Simulation summary

Rb2RhCl4F2 (space group C2/m, #12) / r2SCAN+rVV10 / magnetic moment: 0.1 μB/atom
MgPd14Sb (space group P4/mmm, #123), 121Sb Mössbauer parameters / r2SCAN / isomer shift against InSb (Sb): 1.94 mm/s / quadrupole coupling (Sb): 1.43 mm/s / field gradient Vzz (Sb): -3.27 ×10²¹ V/m² / field gradient's asymmetry (Sb): 0.00
SrPdN (space group P4_2/mmc, #131) / r2SCAN / permittivity at 633 nm (ε1): 1.7 / permittivity at 633 nm (ε2): 3.6
TlPuGeO5 (space group P-1, #2) / r2SCAN / electron density of states mass: 7.6 m_e / effective density of conduction states at 300 K: 5.3e+20 per cm³ / distance to the next conduction band of its spin: 0.05 eV / distance to the conduction bottom of the other spin: 0.58 eV / hole mass: 9.9 m_e / hole density of states mass: 8.3 m_e
Tl3Tb2HoTe6 (space group C2/m, #12) / HSE06 (remark: 4f levels left out) / theoretical least direct gap: 1.61 eV / theoretical band gap with spin-orbit coupling: 0.82 eV / theoretical least direct gap with spin-orbit coupling: 1.36 eV
Ca8MgRh2 (space group C2/m, #12) / r2SCAN / mean Bader basin volume (Ca): 20.2 Å³ / mean Bader basin volume (Mg): 68.5 Å³ / mean Bader basin volume (Rh): 58.7 Å³
CsGaNpBr6 (space group P312, #149) / r2SCAN+U / mean Bader charge (Cs): 0.89 e / mean Bader charge (Ga): 0.71 e / mean Bader charge (Np): 2.17 e / mean Bader charge (Br): -0.63 e
Sc4Ni2C5 (space group Pmm2) / r2SCAN / interband ε2 (0.5 eV): 18 / interband ε2 (0.75 eV): 11 / interband ε2 (1 eV): 8.6 / interband ε2 (1.25 eV): 11 / interband ε2 (1.5 eV): 12 / interband ε2 (2 eV): 18
La2Fe6Co6P7 (space group P-6, #174) / r2SCAN / volume: 13 Å³/atom
LiTlPbO4 (space group Imma, #74) / r2SCAN / electron mass (along a): 0.32 m_e / electron mass (along c): 0.33 m_e / electron mass (along b): 0.34 m_e
La2IrCu (space group Amm2, #38) / r2SCAN / mean Bader basin volume (La): 23.4 Å³ / mean Bader basin volume (Ir): 29.2 Å³ / mean Bader basin volume (Cu): 21.5 Å³
Ba8Pt4Sc3O18 (space group Pm-3m, #221) / r2SCAN / volume: 17 Å³/atom